r2SCAN run on SrHfB2O6(01-12) (R-3), O-terminated, with B, O, O and SrHf beneath finished: surface energy per unit area = 0.77 J/m2
r2SCAN+rVV10 run on TaIrTe4 (Cm) finished: ΔHf = -0.41 eV atom⁻¹
HSE06 run on Rb2AgS3C3N3(010) (P21/c), Rb-terminated, with N beneath, from the bulk band edges finished: electron affinity χ = 1.42 eV
r2SCAN run on Bi2GdO4Cl(001) (P4/mmm), terminated by half a plane of Cl, with Bi beneath finished: outward shift δz of outer Cl atoms with respect to mid-slab = -0.34 angstrom
r2SCAN+rVV10 run on Bi2Ca2Ba2O(100) (I4/mmm), Bi2Ca2Ba2O-terminated, with Bi2Ca2Ba2O beneath finished: workfunction = 3.02 eV
r2SCAN run on Co7Fe9(111) (Pm-3m), terminated by Fe (out of 4 Fe), with FeCo3 beneath and, on the other side, terminated by 3 Fe (out of 4 Fe), with 4 Co beneath finished: surface energy γ̄ (mean of top and bottom surfaces) = 3.08 J/m2, mean direction-averaged surface stress (tensile positive) = 2.0 N/m
r2SCAN with HSE06 band edges run on MgCa2Li4Si2N6 (C2/m) finished: p-type doping limit above the VBM = 1.26 eV, n-type doping limit (E_CBM − EF) = 1.67 eV
HSE06 run on Hf3Cu2Tl2Se8(001) (C2/m), Se-terminated, with Hf and Se beneath, from the bulk band edges finished: VBM depth below vacuum = 5.69 eV
r2SCAN with HSE06 band edges run on marcasite-type iron diselenide (Pnnm), bromine at the selenium position (BrSe) finished: (+/0) donor level above the valence band = 0.86 eV, donor ionization energy (+/0) = 0.73 eV, acceptor ionization energy (0/-) = 1.32 eV, (0/-) acceptor level below the conduction band = 0.27 eV
r2SCAN run on 15R-zinc sulfide(01-12), terminated by half a plane of Zn, with S, Zn and S beneath, from the bulk band edges finished: VBM depth below vacuum = 6.38 eV [measured: ZnS (phase not stated): ionisation energy = 7.6 eV]
r2SCAN run on Au2Ca(001) (Imma), Ca-terminated, with 2 Au beneath finished: workfunction = 2.84 eV
r2SCAN on a learned potential's paths run on wurtzite beryllium oxide (P63mc), oxygen vacancy (V_O) diffusion, ion charge: -2, path: the easiest finished: migration energy = 2.29 eV
r2SCAN run on Ti3Ni4 (R-3), (14-50) surface, ending in TiNi over TiNi2 finished: workfunction = 4.27 eV
r2SCAN+rVV10 run on Ta2TiS6 (C2/m) finished: volume = 19.9 Å3/atom
HSE06 run on C3H12NNaO8P2(101) (P-1), terminated by 2 H (out of H2O), with O, Na, H2O, H, O (out of H2O) and H beneath, from the bulk band edges finished: electron affinity χ = -0.03 eV
r2SCAN with HSE06 band edges run on strontium metaborate (SrB2O4) (Pbcn), nitrogen at the oxygen position (NO), site 8d at 0.21 0.35 0.15, in the growth that favours it most finished: formation energy in the +1 charge state with the Fermi level at the valence band maximum = 1.65 eV, formation energy in the 0 charge state with the Fermi level at the valence band maximum = 2.38 eV, formation energy in the -1 charge state with the Fermi level at the valence band maximum = 5.38 eV
r2SCAN run on In2Y6O(111) (Fm-3m), terminated by half a plane of O, with Y3In beneath finished: workfunction = 3.42 eV
r2SCAN with HSE06 band edges run on Pr2(HPO3)3·H2O (P21/c), zirconium at the praseodymium position (ZrPr), site 4e at 0.09 0.21 0.46 finished: zero-phonon transition energy for hole capture by the q = 0 defect = 5.07 eV, lattice relaxation energy for hole capture by the 0 charge state = 1.24 eV, mean phonon energy ħω for hole capture at q = 0 = 77 meV, crossing-point barrier for nonradiative multiphonon hole capture by the center in charge state 0 = 2.94 eV, PL peak position for radiative hole capture by the 0 charge state = 3.83 eV, luminescence band width at 300 K for capture of a hole by the defect with charge 0 = 0.77 eV
r2SCAN+rVV10 with HSE06 band edges run on AlMg2AgTe4 (I-42m), beryllium at the aluminum position (BeAl) finished: number of unpaired electrons in the 0 charge state = 1, number of unpaired electrons in the -1 charge state = 0.00
r2SCAN run on InPt4Gd(110) (F-43m), terminated by 2 Pt, with GdPt2In beneath finished: workfunction = 4.38 eV
r2SCAN+rVV10 run on CdSnxSi1−xP2 (x = 0.233) (I-42d), configurationally random alloy finished: mean first-shell distance R for Sn–P pairs = 2.49 angstrom, mean first-shell distance R for Si–P pairs = 2.26 angstrom
r2SCAN run on ZrSrP2(10-11) (R-3m), P-terminated, with Zr beneath finished: workfunction = 5.36 eV
r2SCAN run on Fe3Mn(0001) (P63/mmc), Fe3Mn-terminated, with Fe3Mn beneath finished: outward shift δz of outer Mn atoms with respect to mid-slab = 0.28 angstrom, outward shift δz of outer Fe atoms with respect to mid-slab = -0.10 angstrom
r2SCAN with HSE06 band edges run on 3C-silicon carbide, oxygen at the carbon position (OC) (remark: further charges may be stable) finished: number of unpaired electrons in the +2 charge state = 0.00, number of unpaired electrons in the +1 charge state = 1
HSE06 run on FeBi3O6(100) (Cmc21), Bi-terminated, with O beneath, from the bulk band edges finished: electron affinity χ = 2.58 eV
r2SCAN run on BiScWO6 (P-31c), (10-10) surface, ending in Sc (out of ScW) over 2 O, 2 O, W (out of ScW) and 2 O finished: mean in-plane tensile surface stress = -0.1 N/m
r2SCAN+rVV10 run on ZrTe2S (P21/m) finished: volume = 27.5 Å3/atom
r2SCAN run on β-TaON (P21/c), (100) surface, ending in O over Ta, from the bulk band edges finished: VBM depth below vacuum = 7.30 eV
r2SCAN+rVV10 with HSE06 band edges run on CdZnTe2 (Cm), Al on Zn's site, site 2a at 0.75 0 0.42, in the growth that favours it most finished: formation energy with the Fermi level at midgap = 0.08 eV
HSE06 run on β-silicon nitride (P63/m), carbon–vacancy complex (CSi–VN) (remark: C_Si–v_N can rearrange into a lower defect) finished: metastable (3+/2+) triple donor level above the valence band = 1.23 eV, metastable (3+/2+) triple donor level below the conduction band = 4.55 eV, metastable (2+/+) double donor level above the valence band = 0.35 eV, metastable (2+/+) double donor level below the conduction band = 5.42 eV
r2SCAN run on cubic yttrium oxide (Ia-3), oxygen–yttrium divacancy (VO–VY) finished: Eb (positive means attraction) for (V_O–V_Y)^- from V_O^2+ + V_Y^3- = 2.88 eV, Eb (positive means attraction) for (V_O–V_Y)^2- from V_O^+ + V_Y^3- = 1.57 eV, Eb (positive means attraction) for (V_O–V_Y)^3- from V_O^0 + V_Y^3- = 0.37 eV
r2SCAN run on V2AlO4(101) (I41/amd), terminated by half a plane of V, with Al beneath finished: surface energy per unit area = 2.22 J/m2